## Rh4SrAs3 (space group P4/mmm, #123)
r²SCAN results
σ_abs/V for a small spherical nanoparticle in water at λ = 400–700 nm: 19 μm²/μm³
σ_abs/V for a small spherical nanoparticle in water at λ = 700–1350 nm: 4.8 μm²/μm³

## Pt3IrY2Si4 (space group P-4m2, #115)
r²SCAN results
σ_abs/V for a small spherical nanoparticle in water at λ = 400–700 nm: 16 μm²/μm³
σ_abs/V for a small spherical nanoparticle in water at λ = 700–1350 nm: 7.5 μm²/μm³

## BaCo2AsP (space group I4mm)
r²SCAN results
σ_abs/V for a small spherical nanoparticle in water at λ = 400–700 nm: 21 μm²/μm³
σ_abs/V for a small spherical nanoparticle in water at λ = 700–1350 nm: 11 μm²/μm³

## RhFeV6 (space group Cmmm, #65)
r²SCAN results
σ_abs/V for a small spherical nanoparticle in water at λ = 400–700 nm: 10 μm²/μm³
σ_abs/V for a small spherical nanoparticle in water at λ = 700–1350 nm: 2.9 μm²/μm³

## Zn5AuAg (space group P4/mmm, #123)
r²SCAN results
σ_abs/V for a small spherical nanoparticle in water at λ = 400–700 nm: 9.6 μm²/μm³
σ_abs/V for a small spherical nanoparticle in water at λ = 700–1350 nm: 2.0 μm²/μm³

## GaCuRhZr (space group F-43m, #216)
r²SCAN results
σ_abs/V for a small spherical nanoparticle in water at λ = 400–700 nm: 11 μm²/μm³
σ_abs/V for a small spherical nanoparticle in water at λ = 700–1350 nm: 6.0 μm²/μm³

## Al5Ni3Sc2 (space group Cmc2_1, #36)
r²SCAN results
σ_abs/V for a small spherical nanoparticle in water at λ = 400–700 nm: 17 μm²/μm³
σ_abs/V for a small spherical nanoparticle in water at λ = 700–1350 nm: 5.9 μm²/μm³

## InCo6Zr12 (space group Im-3, #204)
r²SCAN results
σ_abs/V for a small spherical nanoparticle in water at λ = 400–700 nm: 12 μm²/μm³
σ_abs/V for a small spherical nanoparticle in water at λ = 700–1350 nm: 4.3 μm²/μm³

## Nb2Ru (space group P-3m1)
r²SCAN results
σ_abs/V for a small spherical nanoparticle in water at λ = 400–700 nm: 8.3 μm²/μm³
σ_abs/V for a small spherical nanoparticle in water at λ = 700–1350 nm: 2.3 μm²/μm³

## Sn2Rh3Sr (space group P6/mmm, #191)
r²SCAN results
σ_abs/V for a small spherical nanoparticle in water at λ = 400–700 nm: 26 μm²/μm³
σ_abs/V for a small spherical nanoparticle in water at λ = 700–1350 nm: 4.3 μm²/μm³

## Sn2Ru2YLa (space group Cm, #8)
r²SCAN results
σ_abs/V for a small spherical nanoparticle in water at λ = 400–700 nm: 15 μm²/μm³
σ_abs/V for a small spherical nanoparticle in water at λ = 700–1350 nm: 5.0 μm²/μm³

## Pd5CaP2 (space group Immm, #71)
r²SCAN results
σ_abs/V for a small spherical nanoparticle in water at λ = 400–700 nm: 22 μm²/μm³
σ_abs/V for a small spherical nanoparticle in water at λ = 700–1350 nm: 7.6 μm²/μm³

## Zn3Ag8Ba3 (space group Immm, #71)
r²SCAN results
σ_abs/V for a small spherical nanoparticle in water at λ = 400–700 nm: 26 μm²/μm³
σ_abs/V for a small spherical nanoparticle in water at λ = 700–1350 nm: 4.8 μm²/μm³

## La2Zn2N3 (space group C2/m)
r²SCAN results
σ_abs/V for a small spherical nanoparticle in water at λ = 400–700 nm: 8.6 μm²/μm³
σ_abs/V for a small spherical nanoparticle in water at λ = 700–1350 nm: 9.1 μm²/μm³

## AgZr4Hf (space group P4/mmm, #123)
r²SCAN results
σ_abs/V for a small spherical nanoparticle in water at λ = 400–700 nm: 16 μm²/μm³
σ_abs/V for a small spherical nanoparticle in water at λ = 700–1350 nm: 4.4 μm²/μm³

## AlIr2La2 (space group Immm, #71)
r²SCAN results
σ_abs/V for a small spherical nanoparticle in water at λ = 400–700 nm: 13 μm²/μm³
σ_abs/V for a small spherical nanoparticle in water at λ = 700–1350 nm: 6.0 μm²/μm³